[r2SCAN ΔSCF on r2SCAN+rVV10 geometries] α-cristobalite SiO2(101) surface with 4.9 single silanol groups per nm², C atom (in a molecule with no bond to the surface; bonded to H, O and C) of intact adsorbed MeCHO, coverage 0.61 per nm² (remark: its lab check passed, but had no case like this; at best metastable, as a reacted form is lower; less sure, as electrons probably drifted into a level that the hole pulls down): C 1s BE (vs. E_vac of the adsorbate-free surface, one-point calibration to experiment) = 294.33 eV